{"compound": "ordered MoSe0.5Te1.5", "space_group": "P3m1", "method": "PBE+D3(BJ)", "ΔE_f [eV atom⁻¹]": -0.35}
{"compound": "MgZn2O3", "space_group": "C2/m", "system": "C2/m atomic arrangement with 50% mixed pairs", "method": "MACE-MPA-0 (machine-learned potential)", "ΔE_f [eV atom⁻¹]": -1.90}
{"compound": "LaPb3", "space_group": "Pm-3m", "system": "on the lattice of LaSn3", "method": "GGA-PBEsol", "G_VRH [GPa]": 35.83, "polycrystalline Young's modulus (Hill) [GPa]": 94.16, "elastic stiffness coefficient c11 [GPa]": 114.6, "elastic stiffness coefficient c12 [GPa]": 69.26, "elastic stiffness coefficient c44 [GPa]": 48.70, "Hill-averaged Poisson ratio": 0.314}
{"compound": "Th2N2BrCl", "space_group": "P21/m", "system": "+3% biaxial strain in the (001) plane", "method": "r2SCAN+rVV10", "cell volume per atom [Å3/atom]": 21.0}
{"compound": "ordered InSb0.25P0.75", "space_group": "P-43m", "system": "biaxially strained by +1.6% in the (001) plane", "method": "PET-OMat-S (machine-learned potential)", "min. optical phonon freq. at Γ (imag. as negative) [1/cm]": 55.05}
{"compound": "CuBiNF", "space_group": "P3m1", "method": "WC", "elastic stiffness coefficient c44 [GPa]": -44.93}
{"compound": "Ge2Si9C", "space_group": "P3m1", "method": "GFN1-xTB (tight binding)", "cell volume per atom [Å3/atom]": 20.5}
{"compound": "κ-AlCo3C", "space_group": "Pm-3m", "system": "same cell size and shape as MgCo3C", "method": "GGA-PBEsol", "Hill-averaged Poisson ratio": 0.278, "longitudinal wave velocity of the polycrystalline aggregate [km/s]": 7.255, "polycrystalline transverse sound velocity [km/s]": 4.025, "elastic-constant Debye temperature T_D [K]": 612.1}
{"compound": "Ba2TiSnO6", "space_group": "Amm2", "system": "uniaxially strained by +1.6% along [100]", "method": "HSE", "computed bandgap [eV]": 3.67}
{"compound": "WSiC2", "space_group": "P6_3mc", "system": "biaxially strained by -1% in the (0001) plane", "method": "MACE-MPA-0 (machine-learned potential)", "min. optical phonon freq. at Γ (imag. as negative) [1/cm]": 65.37}
{"compound": "Te", "space_group": "C2/m", "method": "DFT-LDA", "remark": "doubtful: it relaxed to a cell whose proportions differ from the given one's by over 8%", "computed bandgap [eV]": 0.00, "expt.": "Te (P3121): band gap 0.33 eV (298 K)"}
{"compound": "IrPdGe2", "space_group": "Pmc2_1", "method": "PET-OMAD-S (machine-learned potential)", "min. optical phonon freq. at Γ (imag. as negative) [1/cm]": 77.48}